When SiHF(ads) → SiF(ads) + H(ads) on Si-terminated Mo3Si(110) is calculated with RPBE//rev-vdW-DF2 (remark: not checked against measurements), the reaction energy (each species adsorbed separately) is 0.31 eV.
When the reaction O-H* + Mo(NMe2)4 → O-Mo(NMe2)3* + HNMe2 (Mo(NMe2)4 = tetrakis(dimethylamido)molybdenum) at a full inhibitor layer of (dimethylamino)trimethylsilane (bound by SiMe3(NMe2) + H* → SiC3H9* + C2H7N; 2.8 per nm²), less one molecule per cell, on a-SiO2 with an OH site density of 4.1 sites/nm² (A = 1.45 nm² per cell) is calculated with rev-vdW-DF2//r2SCAN+rVV10 (remark: not checked against measurements; its electronic state is in doubt; one patch of a glass that a learned potential made; the slab has a lower form), the reaction energy (from the separated reactants to the adsorbed products) is -0.70 eV.
When the reaction Rh(cyclo[CCHCHCHCH])(CH2CHCHCH2)* → Rh(CH2CHCHCH2)* + cyclo[CCHCHCHCH]* on Rh(211) is calculated with rev-vdW-DF2 (remark: this method puts whole depositions too far uphill), the reaction energy (each species adsorbed separately) is -0.09 eV.
When the etch step SF4(g) → F (on 1 Hf) + SF3 (on 2 Hf and 1 O) (SF4 breaking its S-F bond) on pristine monoclinic HfO2(-111) (surface area of 1.31 nm² per cell) is calculated with ωB97M-V//r2SCAN+rVV10 (remark: not checked against measurements), the reaction energy (from the separated reactants to the product) is -2.91 eV.
We ran r2SCAN+rVV10//rev-vdW-DF2 on the elementary step CH3NC(CH3)NC* + * → CH2NC(CH3)NC* + H* on Ru(10-15) (remark: not checked against measurements) and found that its reaction energy (each species adsorbed separately) is -0.49 eV.
When the reaction C2H2* → CHC* + H* on W(110) is calculated with optB88-vdW//rev-vdW-DF2 (remark: not checked against measurements), the reaction energy (each species adsorbed separately) is 0.02 eV.
We ran RPBE//rev-vdW-DF2 on the dissociation of adsorbed NH3 into adsorbed NH2 and H on CH2CHCH2-precovered Mo(110) (1.8 CH2CHCH2 per nm²) (in-plane cell area 1.12 nm²) (remark: not checked against measurements) and found that its reaction energy (each species adsorbed separately) is -0.85 eV.
We ran r2SCAN+rVV10 on the reaction Ru(dmbd)(CO)3 → Ru(dmbd)(CO)2* + CO* (Ru(dmbd)(CO)3 = tricarbonyl(2,3-dimethylbutadiene)ruthenium) at a full inhibitor layer of 3-hexyne (bound by hexyne → C6H9* + ½ H2; 2.7 per nm²), less one molecule per cell, on clean (111) surface of copper (A = 1.48 nm² per cell) (remark: not checked against measurements; the inhibitors move aside, over an unknown barrier) and found that its reaction energy (from the separated reactants to the adsorbed products) is -0.91 eV.
We ran rev-vdW-DF2 on the dissociation of adsorbed Co(CH2CHCH2) into adsorbed Co(CH2CHCH) and H on the Co/Si-terminated CoSi(100) surface (remark: this method puts whole depositions too far uphill) and found that its reaction energy (each species adsorbed separately) is 0.50 eV.
When the reaction ScCp2Cl* + Al* → ScCp2* + AlCl* on Al/Sc-terminated Al3Sc(111) is calculated with RPBE//rev-vdW-DF2 (remark: this method puts whole depositions too far uphill), the reaction energy (each species adsorbed separately) is 0.21 eV.
When the elementary step CH3N(CH3)CH2CN(CH3)CH3* + * → CH3N(CH2)CH2CN(CH3)CH3* + H* on Ni(111) is calculated with r2SCAN+rVV10//rev-vdW-DF2 (remark: not checked against measurements), the reaction energy (each species adsorbed separately) is -0.05 eV.
We ran HSE06-D3(BJ)//r2SCAN+rVV10 on the reaction Si-H* + Mo(C6H6)2 → Si-Mo(C6H6)(C6H6·H)* on Si(100) (2×1) reconstructed surface with every dimer atom capped by one H (A = 1.18 nm² per cell) (remark: not checked against measurements; a structure isn't fully relaxed) and found that its reaction energy (from the separated reactants to the adsorbed products) is -0.55 eV.